DFT results

hexagonal Na3Bi(0001) surface (No. 194), t_film = 14.4 Å by GGA-PBE → ionization energy 2.80 eV
Al2NP(11-20) surface (No. 156), t_film = 7.0 Å by GGA-PBEsol → ionization energy 5.34 eV